First-principles data

Calculations on interstitial H near the interface of Al2O3 on GaN(0001) (5.1 Å into the amorphous Al2O3 from interface 1, the Ga face, (0001), of GaN against Al2O3, bonded to 1 O at charge +1, bonded to 1 Al at charge -1) with hybrid DFT (HSE06) (remark: one site in one model; one charge is only metastable; includes a wider rearrangement of the stack; the H stays a proton, with its electrons on the stack's own atoms; this method missed its lab check; includes rebonding) yield an E<sub>T</sub>,vert(0→+1) − E<sub>V</sub>(GaN) of 2.41 eV, an energy gained by relaxing the defect in charge state +1 from the geometry of charge state 0 of 2.63 eV and a ΔQ between the relaxed geometries of charge states +1 and 0 of 6.9 amu^½ Å.